Computed values

crystal; symmetry; case; method; formation enthalpy [eV]
In₂GaAlAs₄; No. 115; neutral vacant In site, pure-element reservoirs, 32-atom supercell; DFT (PBEsol); 3.25
SrZnSbF; No. 129; neutral interstitial O atom, pure-element reservoirs, 32-atom supercell; r2SCAN meta-GGA; -1.98